First-principles data

formula & space group & system & method & computed bandgap energy [eV] \\
\hline
Al$_2$YTiO$_6$ & P$\bar{3}$m1, No. 164 & [1$\bar{1}$00], [0001] shear strain component = +4.5% & PBE & 0.0 \\